Computed values

stannite-type Cu2ZnGeSe4 | r2SCAN meta-GGA | lattice constant a 5.580 Å | lattice constant c 11.19 Å | density 5.535 g/cm³ | mean distance to the nearest neighbour 2.406 Å [experiment: a = 5.606 Å (reported as stannite, Cu/Zn disorder likely, X-ray diffraction), density = 5.48 g/cm³ (stannite, pycnometry)]
KAlSe2 [I4/mcm], -2.4% biaxial strain in the (001) plane | HSE06 hybrid DFT | lattice constant a 7.925 Å | lattice constant c 6.468 Å | density 3.663 g/cm³ | mean distance to the nearest neighbour 2.617 Å | shortest distance from K to its first shell of neighbours 3.234 Å | longest distance from K to its first shell of neighbours 3.390 Å
ordered TiTa1.5Nb1.5 [Immm, orthorhombic] | r2SCAN meta-GGA | lattice constant a 3.323 Å | lattice constant b 4.573 Å | lattice constant c 18.77 Å | density 10.68 g/cm³ | mean distance to the nearest neighbour 2.810 Å
C12H8AuN5O3 [C2], -0.75% biaxial strain in the (001) plane | r2SCAN+D3(BJ) | lattice constant a 25.97 Å | lattice constant b 6.949 Å | lattice constant c 3.592 Å | density 2.396 g/cm³ | mean distance to the nearest neighbour 1.187 Å | shortest distance from C to its first shell of neighbours 1.080 Å
Ti3Ru2Cu [P4/mmm, tetragonal], uniaxial [001] strain of +0.8% | r2SCAN meta-GGA | lattice constant a 3.060 Å | lattice constant c 9.272 Å | density 7.826 g/cm³ | mean distance to the nearest neighbour 2.652 Å | shortest distance from Ti to its first shell of neighbours 2.645 Å | longest distance from Ti to its first shell of neighbours 2.667 Å
TlCuSe [P63/mmc] | DFT (PBEsol) | lattice constant a 4.105 Å | lattice constant c 9.348 Å | density 8.445 g/cm³ | mean distance to the nearest neighbour 2.689 Å
Se2S [P1] | HSE06+D3 | lattice constant a 5.844 Å | lattice constant b 5.883 Å | lattice constant c 5.909 Å | density 3.221 g/cm³ | mean distance to the nearest neighbour 2.207 Å | shortest distance from S to its first shell of neighbours 2.181 Å
LaIrCoO6 [P312, trigonal], at 2 GPa | DFT (PBEsol) | lattice constant a 5.032 Å | lattice constant c 5.078 Å | density 7.249 g/cm³ | mean distance to the nearest neighbour 1.930 Å | shortest distance from Ir to its first shell of neighbours 1.940 Å | longest distance from Ir to its first shell of neighbours 1.940 Å
As5P, nanosheet | DFT (PBEsol) | lattice constant a 3.635 Å | lattice constant b 13.23 Å | mean distance to the nearest neighbour 2.414 Å | height between the outermost atoms 2.602 Å
Np2Rh2Sn [P4/mbm, tetragonal], uniaxial [001] strain of +2% | DFT (PBEsol) | lattice constant a 7.382 Å | lattice constant c 3.640 Å | density 13.37 g/cm³ | mean distance to the nearest neighbour 2.766 Å | shortest distance from Rh to its first shell of neighbours 2.743 Å | longest distance from Rh to its first shell of neighbours 2.898 Å
Al7PAs6 [R3m, rhombohedral], under biaxial strain of -1% in the (0001) plane | r2SCAN meta-GGA | lattice constant a 3.952 Å | lattice constant c 68.81 Å | density 3.583 g/cm³ | mean distance to the nearest neighbour 2.423 Å | shortest distance from Al to its first shell of neighbours 2.371 Å | longest distance from Al to its first shell of neighbours 2.456 Å
Y4AuAsSe2 [P2/m, monoclinic], uniaxial [010] strain of +0.8% | r2SCAN meta-GGA | lattice constant a 7.117 Å | lattice constant b 4.089 Å | lattice constant c 7.211 Å | density 6.571 g/cm³ | mean distance to the nearest neighbour 2.898 Å | shortest distance from Au to its first shell of neighbours 2.897 Å
W2TiS2Se4 [P3m1, trigonal], uniaxial [11-20] strain of -3.6% | r2SCAN+D3(BJ) | lattice constant a 3.301 Å | lattice constant c 19.61 Å | density 7.307 g/cm³ | mean distance to the nearest neighbour 2.479 Å | shortest distance from S to its first shell of neighbours 2.409 Å | longest distance from S to its first shell of neighbours 2.429 Å
Ni2Ag4Cu3Sn3 [P3m1, trigonal] | r2SCAN meta-GGA | lattice constant a 4.445 Å | lattice constant c 11.20 Å | density 9.495 g/cm³ | mean distance to the nearest neighbour 2.649 Å
C2H7ClN4O4S [P-1, triclinic] | HSE06+D3 | lattice constant a 5.788 Å | lattice constant b 8.502 Å | lattice constant c 9.067 Å | density 1.808 g/cm³ | mean distance to the nearest neighbour 1.189 Å
ordered Al0.25In0.5Ga0.25N [I-4, tetragonal] | r2SCAN meta-GGA | lattice constant a 4.743 Å | lattice constant c 9.278 Å | density 6.084 g/cm³ | mean distance to the nearest neighbour 1.971 Å
PtNiCu2Al6 [P3m1, trigonal] | r2SCAN meta-GGA | lattice constant a 4.136 Å | lattice constant c 9.918 Å | density 6.134 g/cm³ | mean distance to the nearest neighbour 2.435 Å | shortest distance from Pt to its first shell of neighbours 2.489 Å | longest distance from Pt to its first shell of neighbours 2.854 Å
D023 Pd3In, uniaxial [001] strain of +1.5% | r2SCAN meta-GGA | lattice constant a 4.063 Å | lattice constant c 15.59 Å | density 11.20 g/cm³ | mean distance to the nearest neighbour 2.807 Å | shortest distance from In to its first shell of neighbours 2.813 Å | longest distance from In to its first shell of neighbours 2.873 Å
Rb2GeBr2I2 [I4/mmm, tetragonal], under biaxial strain of +1% in the (001) plane | HSE06 hybrid DFT | lattice constant a 5.591 Å | lattice constant c 18.40 Å | density 3.793 g/cm³ | mean distance to the nearest neighbour 3.119 Å | shortest distance from Ge to its first shell of neighbours 2.796 Å | longest distance from Ge to its first shell of neighbours 3.001 Å
PdCo3 [P6_3/mmc, hexagonal], spin-parallel state | DFT (PBEsol) | lattice constant a 5.130 Å | lattice constant c 4.072 Å | density 10.14 g/cm³ | mean distance to the nearest neighbour 2.461 Å
Sn3P4 [P-43m, cubic], at 2 GPa | r2SCAN meta-GGA | lattice constant a 5.541 Å | density 4.685 g/cm³ | mean distance to the nearest neighbour 2.526 Å | mean distance from the P site to its 3 nearest neighbours 2.526 Å
MnTaMoIr [F-43m, cubic] | DFT (PBEsol) | lattice constant a 6.185 Å | density 14.71 g/cm³ | mean distance to the nearest neighbour 2.678 Å
BaPt3Cu2 [P6/mmm, hexagonal], uniaxial [0001] strain of +1.2% | r2SCAN meta-GGA | lattice constant a 5.498 Å | lattice constant c 4.154 Å | density 12.98 g/cm³ | mean distance to the nearest neighbour 2.707 Å | shortest distance from Ba to its first shell of neighbours 3.174 Å | longest distance from Ba to its first shell of neighbours 3.445 Å
CuAlTe2 [Pm, monoclinic] | rev-vdW-DF2 | lattice constant a 4.113 Å | lattice constant b 4.105 Å | lattice constant c 6.208 Å | density 5.479 g/cm³ | mean distance to the nearest neighbour 2.658 Å | β of the conventional cell 91.03 ° [experiment: CuAlTe2 (chalcopyrite, I-42d): density = 5.5 g/cm³]